DFT results

Q: What does DFT (r2SCAN) give for orthorhombic Be4NaP3 (041) [Cmcm]?
A: The surface energy γ is 0.53 J m-2.

Q: What does DFT (r2SCAN) give for monoclinic SnCd30Se21S11 [Cm]?
A: The E_f is -0.74 eV/atom.

Q: What does hybrid DFT (HSE06) give for tetragonal Li4C3N2 [P4/mmm]?
A: The computed lowest direct bandgap is 5.10 eV.

Task: estimate the DFT (r2SCAN) result for cubic ZnHf (210) [Pm-3m].
Answer: surface energy γ 2.13 J m-2

Task: estimate the DFT (r2SCAN) result for Pd3Be16Zn5 [P-43m].
Answer: V/N 9.8 Å3/atom

Task: estimate the hybrid DFT (HSE06) result for La8FeGa3V4O24 [P-1].
Answer: computed band-gap energy 2.12 eV

Q: What does r2SCAN+U+rVV10 give for triclinic WCrO6 (10-1) [P-1] (no spin)?
A: The surface energy γ is 0.54 J m-2.

Q: What does DFT (r2SCAN) give for orthorhombic Al8Fe2CaSi2 (100) [Cmcm] (no spin)?
A: The surface energy γ is 1.18 J m-2.

Q: What does DFT (r2SCAN) give for Gd3Al5O12 garnet (remark: the magnetic order is undecided)?
A: The site magnetic moment (max.) is 6.87 μB, the magnetic polarization J is 0.00 T and the lowest energy among non-FM spin configurations, referenced to FM is -1 meV per magnetic atom.

Q: What does G0W0 from r2SCAN give for orthorhombic ordered Cs1.5K1.5Ba2TaO6 [F222]?
A: The computed Eg^G₀W₀ is 4.15 eV.

Q: What does r2SCAN+U+rVV10 give for tetragonal copper orthoborate [I-4]?
A: The site magnetic moment (max.) is 0.72 μB, the magnetic polarization J is 0.00 T and the lowest energy among non-FM spin configurations, referenced to FM is -22 meV per magnetic atom.

Q: What does hybrid DFT (HSE06) give for orthorhombic HfBa3O5 [Amm2]?
A: The computed band-gap energy is 4.12 eV.

Q: What does r2SCAN+rVV10 give for AsSeF [P21/c]?
A: The V/N is 20.8 Å3/atom.

Q: What does DFT (PBEsol) give for tetragonal Cu5Sc3 (110) [P4/mmm]?
A: The surface energy γ is 1.45 J m-2.

Q: What does r2SCAN+rVV10 give for monoclinic potassium cyanamide [C2/m]?
A: The V/N is 17.5 Å3/atom.

Q: What does DFT (r2SCAN) give for the (113) surface of LiFe2Ir4Ga [P4/mmm]?
A: The surface energy γ is 2.37 J m-2.

Task: estimate the DFT (r2SCAN) result for rhombohedral In2Sc4N3 [R-3m].
Answer: crystal density 5.39 g/cm^3, cohesive energy Ec 5.48 eV/atom and DOS at EF 0.287 per eV per atom

Task: estimate the hybrid DFT (HSE06) result for trigonal MoHfNa2O6 [P-31c].
Answer: computed band-gap energy 4.15 eV

Task: estimate the r2SCANh result for Y7Sc4AlN12 [P3m1].
Answer: crystal density 5.24 g/cm^3

Task: estimate the DFT (r2SCAN) result for the (110) surface of Cr2VO5 [Cmcm].
Answer: VBM depth below vacuum 4.75 eV

Q: What does DFT (r2SCAN) give for Ta12InGa3SnC8 [P3m1]?
A: The average surface energy γ_avg of the Wulff particle is 1.17 J m-2, the relative area of the most exposed facet family in the Wulff construction is 60 %, the equilibrium crystal shape (ECS) flatness is 2.79, the elongation of the equilibrium crystal habit is 1, the particle sphericity from the Wulff construction is 0.73 and the E_form (5 nm NP) is -0.414 eV/atom.

Task: estimate the DFT (r2SCAN) result for tetragonal AlIn2Ni12Te2 [I4mm].
Answer: E_f -0.16 eV/atom

Q: What does DFT (PBEsol) give for cubic Mg23Ca6 (110) [Fm-3m]?
A: The surface energy γ is 0.72 J m-2.

Q: What does hybrid DFT (HSE06) give for monoclinic Nb3Mg2Pb4SbO20 [Cm]?
A: The computed band-gap energy is 1.36 eV.

Q: What does DFT (PBEsol) give for hexagonal VTiSi [P-62m]?
A: The crystal density is 4.98 g/cm^3, the energy above the lowest-energy combination of other phases is 79 meV per atom and the DOS at EF is 1.06 per eV per atom.

Q: What does r2SCAN, against HSE06's band edges give for the point defect H_i in orthorhombic SiB2O5 [P212121]?
A: The EC − ED is 4.23 eV, the acceptor ionisation energy (EA − EV) is 4.62 eV, the depth of the deepest CTL from the closest band edge is 4.23 eV and the defect formation energy of the +1 hydrogen interstitial at the valence band edge with respect to gaseous H2 is -2.35 eV.

Task: estimate the DFT (r2SCAN) result for La2HfO5 [Pnma].
Answer: crystal density 6.79 g/cm^3, energy above the lowest-energy combination of other phases 30 meV per atom and cohesive energy Ec 7.32 eV/atom

Task: estimate the DFT (r2SCAN) result for trigonal Cd2Ti2N [P-3m1].
Answer: V/N 15.5 Å3/atom

Task: estimate the rev-vdW-DF2 result for rhombohedral indium(III) selenide [R3m].
Answer: crystal density 5.62 g/cm^3 and energy above the lowest-energy combination of other phases -24 meV per atom
When In2Se3 (hexagonal) is measured, the density is 5.8 g/cm³ (298 K).

Task: estimate the DFT (r2SCAN) result for tetragonal Ga2Ir5Ta [I4/mmm].
Answer: computed band-gap energy 0.00 eV

Task: estimate the DFT (r2SCAN) result for triclinic Cu2Pb5Sr2S8 [P-1].
Answer: crystal density 6.25 g/cm^3, energy above the lowest-energy combination of other phases 35 meV per atom and cohesive energy Ec 3.86 eV/atom

Task: estimate the r2SCAN, harmonic result for tetragonal Pt12Th [I4/mmm].
Answer: min. optical phonon freq. at Γ (DFT-r2SCAN, neg. if imag.) -20 1/cm, r2SCAN wavenumber of the highest optical mode at Γ excluding the non-analytical term 233 1/cm, lowest r2SCAN phonon frequency at zone-boundary points q = G/2 (negative if imaginary) -8 1/cm, largest-magnitude imaginary frequency in the r2SCAN phonon spectrum (shown as negative, 0 if none) -20 1/cm and maximum phonon frequency (r2SCAN) 250 1/cm